Simulation summary

r2SCAN ΔSCF on r2SCAN+rVV10 geometries run on clean m-HfO₂(1̄11), surface Hf atom (bonded to 6 O, and to Cl of the adsorbate; 0.8 Å below the adsorbate-free surface's top heavy atom; one of 4 alike) beside reacted NbCl5 (split into Cl4Nb (on Hf and O) and Cl (on Hf)), at a coverage of 0.76/nm² (remark: its lab check passed, but had no case like this; its calibration, in a metal, may not carry over; other products may be lower; less sure for a transition metal in a compound) finished: Hf 4f7/2 core-level binding energy (CLBE, from the surface's pre-adsorption vacuum level, aligned to one measured peak) = 21.61 eV
HSE06 ΔSCF on r2SCAN+rVV10 geometries run on hydroxylated anatase TiO₂(001) slab with 4.7 terminally bound OH per nm² of surface, Hf atom (bonded to 4 N, and to 2 O of the surface) of intact adsorbed Hf(NMe2)4, at a coverage of 0.78/nm² (remark: its lab check passed, but had no case like this; the real surface's full reconstruction is left out; its calibration, in a metal, may not carry over; at best metastable, as a reacted form is lower; less sure for a transition metal in a compound) finished: Hf 4f7/2 core-level binding energy (CLBE, from the surface's pre-adsorption vacuum level, aligned to one measured peak) = 21.45 eV
PBEsol ΔSCF on r2SCAN+rVV10 geometries run on Mo(110) (clean surface), Hf atom (bonded to 4 O, and to Mo of the surface) of intact adsorbed Hf(OiPr)4, at a coverage of 0.65/nm² (remark: its lab check passed, but had no case like this; its calibration, in a metal, may not carry over; less sure for a transition metal in a compound) finished: EB(Hf 4f7/2) (EF = 0, calibrated to one experimental line) = 15.12 eV
HSE06 ΔSCF on r2SCAN+rVV10 geometries run on GaN(101̄0) surface with every topmost Ga capped by one NH₂ and every topmost N by one H, Hf atom (in C6H18HfN3; bonded to 3 N, and to 2 N of the surface) of the adsorbed product of the step N-H* + Hf(NMe2)4 → N-Hf(NMe2)3* + HNMe2, at a coverage of 1.01/nm² (remark: its lab check passed, but had no case like this; its calibration, in a metal, may not carry over; the product may have lower forms; less sure for a transition metal in a compound) finished: Hf 4f7/2 core-level binding energy (CLBE, from the surface's pre-adsorption vacuum level, aligned to one measured peak) = 19.04 eV
HSE06 ΔSCF on r2SCAN+rVV10 geometries run on hydroxylated monoclinic ZrO2(-111), with 4.5 bridging OH per nm², Hf atom (bonded to 4 N, and to 2 O of the surface) of intact adsorbed Hf(NMe2)4, coverage 0.75 per nm² (remark: its lab check passed, but had no case like this; its calibration, in a metal, may not carry over; a bond of the surface opens; less sure for a transition metal in a compound) finished: Hf 4f7/2 core-level binding energy (CLBE, from the surface's pre-adsorption vacuum level, aligned to one measured peak) = 20.45 eV
HSE06 ΔSCF on r2SCAN+rVV10 geometries run on amorphous InGaZnO4 with 6.9 OH per nm², Hf atom (in C4H12HfN2; bonded to 2 N, and to 3 O of the surface) of the adsorbed product of the step O-H* + O-Hf(NMe2)3* → (O)2Hf(NMe2)2* + HNMe2 (earlier: Hf(NMe2)4 binds at O-H and loses NMe2 as HNMe2), coverage 0.86 per nm² (remark: its lab check passed, but had no case like this; one small patch, and a learned potential made the glass; the surface is metastable, as it has a lower form; its calibration, in a metal, may not carry over; the product may have lower forms; less sure for a transition metal in a compound) finished: Hf 4f7/2 core-level binding energy (CLBE, from the surface's pre-adsorption vacuum level, aligned to one measured peak) = 20.11 eV
PBEsol ΔSCF on r2SCAN+rVV10 geometries run on Ru(0001) (clean surface), Hf atom (bonded to 4 N, and to 2 Ru of the surface) of intact adsorbed Hf(NEt2)4, at a coverage of 0.63/nm² (remark: its lab check passed, but had no case like this; its calibration, in a metal, may not carry over; less sure for a transition metal in a compound) finished: EB(Hf 4f7/2) (EF = 0, calibrated to one experimental line) = 15.04 eV
PBEsol ΔSCF on r2SCAN+rVV10 geometries run on bare β-Ga2O3(010), Hf atom (bonded to 4 Cl, and to 2 O of the surface) of intact adsorbed HfCl4, coverage 0.73 per nm² (remark: its lab check passed, but had no case like this; the surface is metastable, as it has a lower form; its calibration, in a metal, may not carry over; at best metastable, as a reacted form is lower; a bond of the surface opens; less sure for a transition metal in a compound) finished: Hf 4f7/2 core-level binding energy (CLBE, from the surface's pre-adsorption vacuum level, aligned to one measured peak) = 22.64 eV
PBEsol ΔSCF on r2SCAN+rVV10 geometries run on Pd(111) (clean surface), Hf atom (bonded to 4 N, and to 2 Pd of the surface) of intact adsorbed Hf(NMe2)4, at a coverage of 0.95/nm² (remark: its lab check passed, but had no case like this; its calibration, in a metal, may not carry over; less sure for a transition metal in a compound) finished: EB(Hf 4f7/2) (EF = 0, calibrated to one experimental line) = 14.90 eV